{"formula": "amorphous TiO2 surface with an OH density of 4.1 nm⁻²", "case": "bis(dimethylamino)dimethylsilane adsorbed, 1.46 nm² cell", "xc": "transition-state theory on r2SCAN+rVV10", "remark": "not checked against measurements; one patch of a glass that a learned potential made", "Arrhenius E_des for intact molecular desorption at 250 °C [eV]": 1.22, "log10 of the desorption prefactor of the molecularly adsorbed species in s⁻¹ at 250 °C": 20.7, "base-10 logarithm of the rate constant for desorption of the intact molecule in s⁻¹ at 150 °C": 6.1, "base-10 logarithm of the rate constant for desorption of the intact molecule in s⁻¹ at 250 °C": 8.9, "base-10 logarithm of the rate constant for desorption of the intact molecule in s⁻¹ at 350 °C": 10.8, "base-10 logarithm of the rate constant for desorption of the intact molecule in s⁻¹ at 450 °C": 12.1}
{"formula": "amorphous InGaZnO4", "case": "O atom (bonded to 1 In, 1 Ga and 2 Zn; 2.95 Å from the defect) at an O vacancy (charge +2; the missing O was bonded to 2 In and 1 Zn; nearest metals Zn at 2.1 Å, In at 2.2 Å, In at 2.4 Å, Ga at 3.1 Å and Ga at 3.4 Å)", "xc": "DFT-r2SCAN", "remark": "not checked against measurements; a learned potential made the glass; without the cell's charged background, about 0.2 eV higher per unit of positive charge; with the core hole its sign may differ", "O 1s binding energy shift in the initial-state approximation, relative to the O mean in the pristine film [eV]": 0.14, "O 1s BE shift (initial state only, same atom, defective minus pristine) [eV]": 0.14}
{"formula": "RuO4 on the bare Y2O3(111) surface, bixbyite structure", "case": "coverage 0.52 per nm², intact", "xc": "r2SCAN+rVV10", "remark": "not checked against measurements; the gap nearly closes, so it's sensitive to the cell and method", "adsorption energy E_ads (negative = exothermic) [eV]": -1.63}
{"formula": "reaction Al(iPr-amd)I* → AlI* + iPr-amd* on Al/Ni-terminated NiAl(110)", "case": "iPr-amd: N,N'-diisopropylacetamidinate", "xc": "harmonic transition-state theory on RPBE//rev-vdW-DF2", "remark": "a bond is so stretched that an adsorbate may be little more than its pieces; the saddle has no imaginary mode on a rigid slab; the barrier may be far too high, as the path may not begin at the reactant's lowest pose; DFT didn't follow the whole path", "log10 k_f(200 °C) in s⁻¹": -5.1, "log10 k_f(300 °C) in s⁻¹": -2.2, "log10 k_f(400 °C) in s⁻¹": -0.2}